| Formula | Space group | System | Method | Result |
|---|---|---|---|---|
| rhombohedral Na2AgSbCl6 | R3 | neutral sodium vacancy (site 1 of 2), 40-atom simulation cell, with respect to the elemental phases | r2SCAN+D4 | ΔEf 3.82 eV |
| teepleite (Na2H4BO4Cl) | - | chlorine-site tellurium, 1 of 4 replaced | GGA-PBEsol | net spin magnetization integrated over the cell 1 μB; largest on-site spin moment 0.332 μB |